Crystal	Space group	Case	Theory	Quadrupole coupling eQVzz/h of ²⁷Al [MHz]	Net spin on the atom (in its Voronoi cell) [electrons]
wurtzite AlN	P63mc	Si on Al's site next to a vacancy of N, charge -3, spin 1/2, about Cs symmetry, nucleus: Al with 3 N at 1.91 to 1.93 Å and 1 Si at 2.35 Å, 2.35 Å from the atom with the most spin	DD-PBE0 on HSE06 geometries	-6.22	0.029